Calculated properties

crystal, symmetry, theory, stiffness matrix element C33 [GPa], stiffness matrix element C44 [GPa], ω_max(Γ) of the simulation cell [cm-1], VRH Poisson's ratio, polycrystalline longitudinal elastic wave velocity vl [km s⁻¹], polycrystalline shear wave velocity [km s⁻¹]
ruthenium germanide (RuGe2), "I4/mcm, tetragonal", HSE06, 325.7, 85.30, 293.4, 0.293, 5.743, 3.107